Simulation summary

According to r2SCAN, Cd5HgSe3Te3 in Cm, #8 (+0.5% uniaxial strain along [100]) has a volume of 32.2 Å³/atom.
At the PBE level, MgCu2-type ZrFe2 (-0.75% uniaxial strain along [110]) shows a net moment of 1.03 μB/atom. Experimentally, unstrained ZrFe2 (C15, Fd-3m) has a saturation moment per atom of 1.07 μB (4.2 K).